Computed values

| formula | symmetry | method | energy of mixing from CdS and CdSe in the P42/mnm structure [meV/atom] |
|---|---|---|---|
| ordered CdSe₀.₂₅S₀.₇₅ | Amm2 | MACE-MPA-0 (machine-learned potential) | 5.467 |